Calculated properties

LiF(100), ligand transfer F* + AlCl3 → Cl* + AlFCl2, which hands Cl to a top Li atom (originally bonded to 5 F), 1.18 nm² cell / r²SCAN+rVV10 / Cl-Li separation at the saddle point (bond formed in the reaction) 2.48 Å / Al-F separation at the saddle point (bond formed in the reaction) 1.80 Å / r(Al-Cl) at the TS, bond broken 2.44 Å / r(F-Li) at the TS, bond broken 3.29 Å / lower bound on the imaginary frequency of the first-order saddle point 47 cm^-1